First-principles data

zinc-blende CdTe [F-43m], Ag on Cd's site next to As on Te's site; HSE06 (remark: the host may rearrange around Ag_Cd–As_Te(0); a lower state of Ag_Cd–As_Te(+1) may be missing); metastable ε(0/+1) − Ev: 0.18 eV; metastable Ec − ε(0/+1): 1.34 eV
Zr3NiPt2ZnAl2 [Amm2], (010) surface, ending in Zr over Pt; r2SCAN; displacement of surface zirconium atoms away from the middle of the slab: -0.21 Å